First-principles data

A free-standing 0.44 nm diameter [001] nanowire of Al3Hf intermetallic (space group I4/mmm, no. 139) (D0_22, 8-atom repeat unit (Al6Hf2)) was studied in DFT (r2SCAN) (remark: not checked against measurements; partly reconstructed from the ideal cut; magnetic here, unlike the bulk, perhaps spuriously), where its energy ΔE above the bulk crystalline phase (T = 0 K) equals 1.902 eV/atom and its effective surface energy γ_eff at 0 K (excess energy per nominal area) equals 1.98 J/m². Within DFT (r2SCAN), a free-standing 0.56 nm diameter [100] nanowire of TiAl (space group P4/mmm) (indices of the four-atom cell, 6 atoms per repeat, as Al3Ti3) (remark: not checked against measurements; magnetic here, unlike the bulk, perhaps spuriously) is found to have an energy ΔE above the bulk crystalline phase (T = 0 K) of 1.639 eV/atom and an effective surface energy γ_eff at 0 K (excess energy per nominal area) of 2.27 J/m².